Computed values

MACE-MPA-0 (machine-learned potential) gives intermetallic RhCo₄ (I4/mmm, #139) a formation enthalpy of 0.05 eV atom⁻¹. hybrid DFT (HSE06) predicts that Ge2 Ni6 Si1 (P6̄2m, #189) (remark: doubtful: it includes the strain energy of another functional's geometry) has a formation enthalpy of -0.44 eV atom⁻¹. SCAN+rVV10 predicts that magnesium lanthanum antimonide (Mg₈LaSb₆) (R3̄, #148) (remark: doubtful: it includes the strain energy of another functional's geometry) has a formation enthalpy of -0.51 eV atom⁻¹. MS-B86bl gives strontium palladium silver arsenide (SrPdAgAs₂) (P4/nmm, #129) (remark: doubtful: it includes the strain energy of another functional's geometry) a formation enthalpy of -0.70 eV atom⁻¹.